Computed values

PdPtSn2 intermetallic in Pmn21, orthorhombic, +3% shear strain between [010] and [100] by DFT (PBEsol) => N(E) within ~0.2 eV of E_F 0.250 states/eV per atom, energy relative to the unstrained structure 4.347 meV per atom, stress in shear 2.411 GPa